gas-phase reaction AlH2(dmap) → AlH(CH3N(CH2)CH2CH(CH3)O) + H2, dmap: 1-dimethylamino-2-propoxide / RPBE//PBE0-D3(BJ) (remark: the same calculation in ωB97M-V missed its lab check on main-group barriers) / single-step activation enthalpy at 298 K: 196.7 kJ mol⁻¹
gas-phase reaction Si(CH3)3(NHSi(CH3)3) + C6H5OH → Si(CH3)3(OC6H5) + Si(CH3)3(NH2), second reactant: a molecular model of a phenolic hydroxyl; surface modeled: an oxidised carbon mask, or a resist / PW6B95-D3(BJ)//ωB97X-D3(BJ) (remark: not checked against measurements; part of the path wasn't followed, so the barrier may be higher) / ΔH‡(298 K) relative to separated reactants on the singlet surface: 77.4 kJ mol⁻¹
gas-phase reaction Sn(iPr)(NMe2)3 + HF → Sn(iPr)F(NMe2)2 + HNMe2 / r2SCAN-D4//PBE0-D3(BJ) (remark: not checked against measurements; the reactants first form a complex; the barrier from the reactants' complex may be much higher) / one-step activation enthalpy at 298 K relative to the separated reactants: -76.0 kJ mol⁻¹
gas-phase reaction GeH3(nPr) → GeH4 + propene / PBE0-D3(BJ)//ωB97M-V (remark: not checked against measurements) / single-step enthalpy barrier at 298 K: 320.8 kJ mol⁻¹